First-principles data

formula, space group, system, functional, remark, result
hafnium niobium oxide (HfNb₃O₈), Pmmm, "+1.6% biaxial strain in (001), no Poisson relaxation", DFT (r2SCAN), -, mean NN distance 2.056 Å; shortest Hf nearest-neighbour distance 2.078 Å; longest Hf bond length in the first coordination shell 2.084 Å
GaSbSe2Te, R3m, -, DFT (LDA), -, enthalpy of formation -0.22 eV atom⁻¹
CdZnO2, P3m1, +1.5% biaxial strain in the (10-10) plane, SevenNet-l3i5 (machine-learned potential), -, strain-induced change in total energy 2.868 meV per atom; ⟨σ∥⟩ (tension positive) 2.114 GPa
CoNi₃Ge₂O₈, Pmc2₁, -, PBE+U, -, cell parameter a 6.046 Å; lattice constant b 4.952 Å; cell parameter along the c axis 10.36 Å
AlB2-type TiB₂, P6/mmm, applied [0001]–[11̄00] shear of +1.12%, SevenNet-0 (machine-learned potential), without LO-TO splitting, ω_max(Γ) 789 cm-1
CoNiAl2, Cmcm, -, EAM (force field), -, atomic volume 13.2 A^3/atom
1T-HfSe2, P-3m1, -2% biaxial strain in the (0001) plane, DFT (LDA), -, atomic volume 22.7 A^3/atom
Hf-Zr-W-Mo compound HfZrW₂Mo₂, Imm2, -, revTPSS, -, electronic DOS in a window of about ±0.2 eV centered on the Fermi energy 0.481 states/eV per atom
Sc2In2Al3N7, Cm, -2.25% biaxial strain in the (001) plane, DFT (PBEsol), doubtful, longest In bond length in the first coordination shell 2.351 Å
Ti3VAl2C2, P3m1, +2% biaxial strain in the (0001) plane, DFT (r2SCAN), -, atomic volume 13.7 A^3/atom
yttrium tantalum oxide (YTaO₄), P4̄m2, -, DFT (PBE), doubtful, electron band mass 0.70 m₀
LuYO3, P3m1, at 10 GPa, DFT (PBEsol), -, cell parameter a 3.540 Å; cell parameter along the c axis 5.529 Å; density 8.632 g/cm3; mean NN distance 2.191 Å; mean bond length between the Lu site and its 7 nearest neighbours 2.267 Å
NbMo2WSe8, Pmm2, +0.75% biaxial strain in the (010) plane, optB88-vdW, -, theoretical electronic band gap 0.00 eV
HfTiCN, R3m, -, DFT (r2SCAN), doubtful: it includes the strain energy of another functional's geometry, enthalpy of formation -1.57 eV atom⁻¹
BaSrHfSnO₆, F4̄3m, [110] axis strained uniaxially by +0.75%, DFT (PBEsol), -, strain-induced change in total energy 0.518 meV per atom; uniaxial stress σ (positive in tension) 1.774 GPa
ordered Sc₀.₈In₀.₂N, I4/mmm, -, DFT (r2SCAN), -, enthalpy of formation -1.72 eV atom⁻¹